Calculated properties

| Crystal | System | Method | Distance from the Cl atom to its nearest neighbour, Sn (charge +1) [Å] |
|---|---|---|---|
| romarchite (stannous oxide) | Cl in an interstitial position | DD-RSH-CAM | 2.32 |